PbSiAs2 (space group R3m, no. 160), at a pressure of 6 GPa; r2SCAN+D3(BJ); theoretical band gap 0.0 eV
ordered In0.5Al0.5Sb (space group R3m, no. 160), at a pressure of 8 GPa; PBE0@PBE; theoretical band gap 1.9 eV
CoNi5Al6 (space group P2/m, no. 10); PBE; theoretical band gap 0.0 eV
MnZnS2 (space group Cm, no. 8), biaxially strained by -0.5% in the (001) plane; HSE06; theoretical band gap 3.0 eV
WSeO6 (space group Fm-3m, no. 225); HSE06; theoretical band gap 2.2 eV
ordered K1.5Na1.5Au3As2 (space group Cm, no. 8); HSE06; theoretical band gap 0.8 eV
ordered Ge0.5Si0.5SSe (space group P1, no. 1), P1 ordering, 67% unlike pairs; LDA; theoretical band gap 1.4 eV
AgAsS2 (space group R-3m, no. 166); HSE06@PBE; theoretical band gap 0.9 eV; vs measured: AgAsS2 (phase not stated): band gap 2.11 eV (295 K, indirect, polarization parallel to crystal axis, indirect absorption edge)
SrPt2As2 (space group P4/nmm), -1.5% biaxial strain in the (001) plane; PBEsol; theoretical band gap 0.0 eV; vs measured: unstrained SrPt2As2 (CaBe2Ge2 type, P4/nmm): band gap 0 eV (a metal, no gap)
GaS (space group P-6m2); PBE+D3(BJ); theoretical band gap 1.6 eV; vs measured: GaS (phase not stated): band gap 2.5 eV (indirect, bulk)
ZrWN2 (space group P4/mmm, no. 123), at a pressure of 1.5 GPa; PBE; theoretical band gap 0.0 eV
Sn4C3Ge (space group P-43m, no. 215); LDA; theoretical band gap 0.0 eV